Calculated properties

r2SCAN gives C15 HfV2 (Fd-3m) a volumetric mass density of 9.34 g/cc and an electronic DOS g(EF) of 1.50 per eV per atom. Experiment gives it a density of 9.3 g/cm³ (Laves C15).
r2SCAN predicts that Na7Hf6F31 (R-3) has a volumetric mass density of 5.96 g/cc, an energy relative to competing phases of -11 meV atom⁻¹ and a cohesive energy of 5.45 eV atom⁻¹.
r2SCAN gives antiperovskite La3InN a volumetric mass density of 6.68 g/cc, an energy relative to competing phases of -74 meV atom⁻¹, a cohesive energy of 4.83 eV atom⁻¹ and an electronic DOS g(EF) of 0.43 per eV per atom. As measured, it has a density of 6.821 g/cm³ (cubic, calculated from X-ray lattice parameter).
r2SCAN gives CaNiAs (P63/mmc, no. 194) a volumetric mass density of 4.98 g/cc, an energy relative to competing phases of -13 meV atom⁻¹, a cohesive energy of 4.11 eV atom⁻¹ and an electronic DOS g(EF) of 0.63 per eV per atom.
r2SCAN gives ReGa3 (Pnma, no. 62) a volumetric mass density of 10.19 g/cc, an energy relative to competing phases of 20 meV atom⁻¹ and an electronic DOS g(EF) of 0.25 per eV per atom.
r2SCAN predicts that SrTl3 (Pm-3m, no. 221) has a volumetric mass density of 9.62 g/cc, a cohesive energy of 2.32 eV atom⁻¹ and an electronic DOS g(EF) of 0.577 per eV per atom.
r²SCAN+D4 predicts that Ga(NH3)2Cl3 (C2/m, no. 12) has a volumetric mass density of 2.35 g/cc and an energy relative to competing phases of 21 meV atom⁻¹.
r2SCAN predicts that CuAuSn2 (P-3m1, no. 164) has a volumetric mass density of 9.99 g/cc, an energy relative to competing phases of -15 meV atom⁻¹ and an electronic DOS g(EF) of 0.30 per eV per atom.